Calculations on Y2ScHf3N6 [C2/m] with DFT (r2SCAN) yield a real dielectric function ε_1(633 nm) of -5.2 and an optical dielectric constant (imaginary part, 633 nm) of 1.0. Calculations on Mg2Ag2Au3 [C2/m] with DFT (r2SCAN) yield an absorption cross section per unit volume of a small sphere in water from 400 to 700 nm of 23 μm²/μm³ and an absorption cross section per unit volume of a small sphere in water from 700 to 1350 nm of 2.0 μm²/μm³. With DFT (r2SCAN), we obtain for Al3 Cu1 Pt4 Y2 [#115] a ⟨q_Bader⟩(Y) of 1.84 e, a ⟨q_Bader⟩(Pt) of -2.31 e, a ⟨q_Bader⟩(Cu) of -0.03 e and a ⟨q_Bader⟩(Al) of 1.87 e. With DFT (r2SCAN), we obtain for La3RuPd2 [Cmmm] an absorptive part of the interband relative permittivity at 0.5 eV of 51, an absorptive part of the interband relative permittivity at 0.75 eV of 43, an absorptive part of the interband relative permittivity at 1 eV of 33, an absorptive part of the interband relative permittivity at 1.25 eV of 27, an absorptive part of the interband relative permittivity at 1.5 eV of 25 and an absorptive part of the interband relative permittivity at 2 eV of 24.